Calculated properties

[DFT-r2SCAN] LiF (space group Fm-3m), decohesion between adjacent (210) planes (remark: this method missed its lab check; leaves out plastic flow and lattice trapping): Griffith K_Ic for the least tough crack-front direction = 0.428 MPa m^0.5, Griffith fracture toughness K_Ic (max. over crack front orientations) = 0.441 MPa m^0.5
[DFT-r2SCAN] CaO (space group Fm-3m), cleavage on the (211) plane (remark: this method missed its lab check; leaves out plastic flow and lattice trapping): critical mode-I stress intensity factor from the Griffith criterion = 0.85 MPa m^0.5
[DFT-r2SCAN] CdSe (space group P63mc), decohesion between adjacent (10-10) planes, wurtzite phase (remark: this method missed its lab check; leaves out plastic flow and lattice trapping): Griffith K_Ic for the least tough crack-front direction = 0.173 MPa m^0.5, Griffith fracture toughness K_Ic (max. over crack front orientations) = 0.178 MPa m^0.5
[DFT-r2SCAN] Zr (space group P63/mmc), cleavage on the (10-10) plane (remark: this method missed its lab check; r2SCAN probably overstates the clean faces' magnetism; leaves out plastic flow and lattice trapping): Griffith K_Ic for the least tough crack-front direction = 0.64 MPa m^0.5, Griffith fracture toughness K_Ic (max. over crack front orientations) = 0.67 MPa m^0.5
[DFT-r2SCAN] SrO (space group Fm-3m), decohesion between adjacent (111) planes (remark: this method missed its lab check; may depend on the slab's thickness; leaves out plastic flow and lattice trapping): critical mode-I stress intensity factor from the Griffith criterion = 0.64 MPa m^0.5